Within DFT (r2SCAN), La2RhCuAs2O2 in P-4m2 is found to have a bulk modulus of 92 GPa.
Within DFT (r2SCAN), Sr3In in P4/mmm, no. 123 is found to have a bulk modulus of 18 GPa.